Computed values

## molybdenum disilicide (I4/mmm), decohesion at a (001) layer of vanadium atoms substituting for molybdenum, C11b structure, 2.44 V per nm² or 1 per 4 primitive cells of the plane, neutral cell, cut between atomic planes 1.33 Å apart, with Si outermost on both sides
DFT (r2SCAN) results
remark: not checked against measurements
E_seg per V atom (bulk → relaxed cleavage surface, negative values weaken cohesion): -0.21 eV
relative change in relaxed work of separation with respect to the pure crystal: -1.7 %
relaxed W_sep (total for the two surfaces): 4.84 J/m2

## amorphous In-Ga-Zn oxide (In:Ga:Zn = 3:2:1), O atom (bonded to 3 In and 1 Zn; 3.81 Å from the defect) at an O vacancy with one H 3.5 Å away (charge -1; as H on metal; the missing O was bonded to 1 Ga and 3 Zn; the metals nearest to the vacant site are Zn at 1.5 Å, Ga at 1.7 Å, Zn at 2.0 Å, In at 3.3 Å and Ga at 3.5 Å)
LAK on r2SCAN geometries results
remark: such values missed their lab check; a learned potential made the glass; metals trap two of the electrons, and in HSE06 such forms are almost never as stable as charge +1
¹⁷O quadrupolar coupling constant C_Q: 3.25 MHz

## gallium phosphide (F-43m), indium on the gallium sublattice at the P-core 90° Shockley partial dislocation, Burgers vector 1/6⟨112⟩, line along ⟨110⟩, glide plane (111), core structure: glide set, with the double-period reconstruction, one defect per 15.4 Å of line
DFT (r2SCAN) results
remark: this method missed its lab check in Si; the core shifts or is rebuilt, so it depends on the defects' spacing; includes the potential of a charged line, which depends on the cell
segregation energy to the dislocation with E_F at VBM + 0.45 eV, sign chosen so that positive means attraction: 0.35 eV
segregation energy to the dislocation with E_F at VBM + 1.15 eV, sign chosen so that positive means attraction: 1.17 eV

## I loss from cyclo[C(CH2CH3)(SiI2)CHCHCHCH]* to the surface, giving cyclo[C(CH2CH3)(SiI)CHCHCHCH]* + I*, on Co/Si-terminated CoSi2(110)
harmonic transition-state theory on rev-vdW-DF2 results
remark: this method missed its lab check on barriers
log₁₀ of the forward rate constant k_f (s⁻¹) at 200 °C: 11.9
log₁₀ of the forward rate constant k_f (s⁻¹) at 300 °C: 12.1
log₁₀ of the forward rate constant k_f (s⁻¹) at 400 °C: 12.2
log10 of the reverse rate coefficient in s⁻¹ per surface site at 300 °C, for unit coverages of the reacting species: 8.8

## bare InP(110), etch step *PH + HF(g) → F (on 1 In) + *PH-H (HF splitting its H-F bond; once the site has reacted with 1 HF), 1.47 nm² cell
r2SCAN+rVV10 results
remark: charges from the smooth valence density
overall Bader (AIM) charge on the atoms of gas-phase origin with the products adsorbed on the surface: -1.05 e

## EtCOOH adsorbed on bare monoclinic ZrO2(-111), coverage 0.75 per nm², intact
HSE06-D3//r2SCAN+rVV10 results
remark: at best metastable, as a reacted form is lower in r2SCAN+rVV10; a bond of the surface opens
E_ads (negative for stable adsorption): -2.02 eV

## β-Si3N4(10-10) with 4.5 NH2 and 4.5 NH per nm², band of the antisymmetric N-C stretch of CH3 bonded to N (3 modes per cell) at the reacting site after the step N-H* + Hf(NMe2)4 → N-Hf(NMe2)3* + HNMe2, 1.3 nm² cell
rev-vdW-DF2 results
remark: such values missed their lab check in r2SCAN+rVV10; the product may have lower forms
harmonic vibrational frequency (intensity-weighted average): 1149 cm-1

## polar orthorhombic hafnium oxide (Pca2_1), Ti_Hf center, charge -1, spin 1/2, about C1 symmetry, nucleus: O with 3 Hf at 2.09 to 2.20 Å and 1 Ti at 2.18 Å, 2.18 Å from the atom with the most spin
hybrid DFT (HSE06) results
remark: the electron may be partly the host's own
isotropic hyperfine parameter a for ¹⁷O: 1.82 MHz
electron–nuclear dipolar coupling constant T for ¹⁷O (A∥ = A_iso + 2T): -2.04 MHz
¹⁷O quadrupolar coupling constant C_Q: -1.54 MHz
EFG asymmetry parameter η: 0.49
Voronoi atomic spin population ρ: 0.013 electrons
p-projected spin magnetization within the atom's PAW sphere: 0.001 electrons

## fluorinated rutile SnO2(110) (9.3 F/nm²), reaction Sn* + 4 F* + 2 THF(g) → Sn vacancy + SnF4(THF)2(g) at a top Sn atom (originally bonded to 5 O and 1 F), 1.29 nm² cell
rev-vdW-DF2//r2SCAN+rVV10 results
remark: not checked against measurements; sensitive to the slab's thickness
energy of the overall reaction per atom removed: 2.85 eV

## a-Al2O3/a-In3GaZn2O8 stack, O vacancy (charge +2; 6.8 Å into the amorphous In3GaZn2O8 from the interface; nearest its centre are O at 1.7 Å, Zn at 2.2 Å and Zn at 2.4 Å) in a stack
PBEsol on HSE06 geometries results
remark: atoms' shifts narrowly missed their lab check; one small model of the interface; includes a wider rearrangement of the stack; an unsure alignment
initial-state contribution to the defect-induced O 1s binding-energy shift of an atom 3.4 Å from the defect's center: 0.54 eV
initial-state contribution to the defect-induced In 3d binding-energy shift of an atom 3.6 Å from the defect's center: 0.14 eV
initial-state contribution to the defect-induced Zn 2p binding-energy shift of an atom 3.7 Å from the defect's center: 0.28 eV
initial-state contribution to the defect-induced O 1s binding-energy shift of an atom 3.7 Å from the defect's center: 0.47 eV
initial-state contribution to the defect-induced Ga 2p binding-energy shift of an atom 3.7 Å from the defect's center: 0.32 eV

## rutile (titanium dioxide), V_Ti center, net spin 2 μB at charge 0 and 1 μB at charge -1
DFT (r2SCAN) results
remark: one charge is never the lowest (negative U); depends on the cell's size; the host also self-traps holes; such energies were too low in their lab check
vertical optical transition energy for hole ionization at q = 0: 2.05 eV

## OH-terminated α-cristobalite SiO2(101) with 4.9 single Si-OH groups per nm², band of the O-H stretch of OH bonded to Hf (the 3rd highest in wavenumber of 3 such; one mode per cell) at the reacting site before the step Hf-O-H* + ZnEt2 → Hf-O-ZnEt* + C2H6 (earlier: HfCl4 binds at O-H and loses Cl as HCl, then H2O replaces the grafted group's Cl with OH, releasing HCl (three times)), 1.6 nm² cell
DFT (PBEsol) results
remark: such values missed their lab check in r2SCAN+rVV10
vibrational frequency in the harmonic approximation: 3709 cm-1

## third intermediate in the aqueous cleavage of the Si-O bond of SiF3-OGa(OH)2(H2O) (a cluster model of a silicate of Ga) by OH⁻, 3 further explicit waters, etchant at 1 mol/L, associative path; at this point: adduct
ωB97M-V/SMD//B3LYP-D4 results
Si(central)–O(leaving) Wiberg index: 0.59
IAO net charge q(Si) of the central atom: 2.01 e
IAO charge q(O) of the leaving atom: -0.85 e

## silicon carbide (P6_3mc), carbon on the silicon sublattice at a threading edge dislocation with b = 1/3⟨11-20⟩, 4H polytype, Burgers vector 1/3⟨11-20⟩, line along [0001], glide plane (1-100), lowest core structure found, one defect per 10.1 Å of line
dielectric-dependent r2SCAN hybrid on r2SCAN geometries results
remark: the same calculation in r2SCAN missed its lab check in Si; the core shifts or is rebuilt, so it depends on the defects' spacing; may not be converged with the cell's size; a better reconstructed core would probably bind less
segregation energy to the dislocation for charge state 0, sign chosen so that positive means attraction: 4.22 eV

## antipolar orthorhombic (Pbca) ZrO2 with Ti on 12.5% of the cation sites, clamped to the polar phase's (111) plane at 0% biaxial strain, in its own lowest orientation, one quasi-random Zr28Ti4O64 cell
r2SCAN+rVV10 results
remark: not checked against measurements
calculated band-gap energy (counting any defect levels): 3.31 eV

## vapor-phase SiF2 insertion into a bond of GeH4 producing GeH3SiHF2
PW6B95-D3(BJ)//ωB97X-D3(BJ) results
remark: the same calculation in ωB97M-V missed its lab check on activation energies
enthalpic barrier at 298 K from infinitely separated reactants along the singlet reaction path: 118.7 kJ mol⁻¹

## clean (0001) face of Al2O3 in the alpha phase, surface Al atom (bonded to 3 O, and to F of the adsorbate; 0.2 Å above the adsorbate-free surface's top heavy atom) beside intact adsorbed CH3F, coverage 0.73 per nm²
r2SCAN+rVV10 results
Al-O bond length (min): 1.70 Å
max. Al-O bond distance: 1.71 Å
Al–F(ads) bond length: 1.89 Å

## Ru (P63/mmc), ordered alloy with P on 1 of 16 Ru sites, neutral Ru15P cell of symmetry Pm, in tension along [0001], other stresses relaxed
DFT (r2SCAN) results
remark: run without spin, though a magnetic state lies lower at the highest stress; the cell distorts with no load, and only one orientation of that was followed
strain energy at 10.6% tensile strain: 163.9 meV per atom
strain energy at 11.2% tensile strain: 178.8 meV per atom
strain energy at 12.5% tensile strain: 207.8 meV per atom

## beryllium telluride (F-43m), in shear on (111) along [11-2], other stresses relaxed
RPBE results
Cauchy shear stress at 1.4% shear strain: 0.46 GPa
Cauchy shear stress at 3.5% shear strain: 1.12 GPa
Cauchy shear stress at 7% shear strain: 2.12 GPa
Cauchy shear stress at 10.5% shear strain: 2.99 GPa
Cauchy shear stress at 14% shear strain: 3.74 GPa
Cauchy shear stress at 17.5% shear strain: 4.37 GPa

## Ta-O bond-breaking step in wet etching of Ta2O5 (modeled by the TaO(OH)2-OTaO(OH)2 cluster) by liquid water, 4 further explicit waters, in pure water, hydrolysis
ωB97M-V/SMD//B3LYP-D4 results
remark: this method missed its lab check; includes the metal's uptake of water; the metal may hold too few waters; forms with a further bridge, which can be much lower, were left out
Gibbs free energy of the reactant complex relative to the separated reactants at 25 °C: -104.7 kJ mol⁻¹
Gibbs free energy of activation for Ta–O bond cleavage at 25 °C relative to the separated reactants: -38.9 kJ mol⁻¹
ΔG of the product complex vs. separated reactants (25 °C): -67.7 kJ mol⁻¹

## molybdenum phosphide (P-6m2), Hf_Mo center, rich limits set by the pure elements or spontaneous vacancies, ignoring other compounds
DFT (r2SCAN) results
remark: not checked against measurements
dissolution energy of Hf from bulk Hf (Mo-rich): -0.65 eV
dissolution energy of Hf from bulk Hf (P-rich): -2.06 eV

## one Ag atom inserted into a silicon-rich a-SiN:H network containing 13% hydrogen, charge -1, Fermi level at mid-gap, mean over cells' lowest sites
DFT (r2SCAN) results
remark: not checked against measurements; the glass is a bond-switching model
incorporation energy with respect to bulk Ag: 1.51 eV
dissolution energy with respect to a free Ag atom: -1.36 eV

## aluminum arsenide (F-43m), in biaxial tension in (100), equal strains in the plane, free along its normal
DFT (r2SCAN) results
remark: not checked against measurements
ideal biaxial strength (first maximum of the true stress): 14.7 GPa
in-plane equibiaxial strain ΔL/L_0 at the stress peak: 22 %
ratio of theoretical strength to biaxial modulus (σ_th/M): 0.123

## unsupported 12-cation-layer (101) slab cleaved from ferroelectric o-Hf0.5Zr0.5O2 (Pca21), polar axis c, Hf and Zr in alternate planes, with 1 × (F⁻ added on the positive face and O replaced by F on the negative face) per 37 Å² cell
one-shot HSE06 on r2SCAN+rVV10 orbitals and geometries results
remark: not checked against measurements; the bare film is only metastable
energy change ΔE on adding charges to the faces of the bare film by uptake of HF and loss of H2O (per pair, negative when favoured): -4.278 eV
shift in bulk-based ionization potential from the bare-slab value (averaged over both surfaces): 0.50 eV